First-principles data

We ran r2SCAN meta-GGA on Vac_Pt[0] (next to 11 Pt and 1 Te) in Pt8Te in I4/mmm (27 atoms per supercell) and found that its average DOS within approximately ±0.4 eV of the Fermi level is 0.882 states/eV per atom. When Vac_Co[0] (3-fold site) in LaCo12B6 in R-3m (38 atoms per supercell) is calculated with DFT (PBEsol), the average DOS within approximately ±0.4 eV of the Fermi level is 0.898 states/eV per atom, the spin polarisation near the Fermi level is -20.68 %, the total spin moment m_s of the cell is 11.4 Bohr magnetons and the largest atomic spin magnetic moment is 0.928 Bohr magnetons.